Simulation summary

At the rev-vdW-DF2 level, adsorbed HCOO on Ru(0001) bearing 1.3 preadsorbed 1,1,1,5,5,5-hexafluoroacetylacetonate (hfac) groups per nm² (1.59 nm² cell, hfac: hexafluoroacetylacetonate) shows a nearest-neighbour O_ads–Ru_surf distance of 2.10 angstrom, an O–C bond length in the adsorbate of 1.27 angstrom and a C–H bond length in the adsorbate of 1.10 angstrom.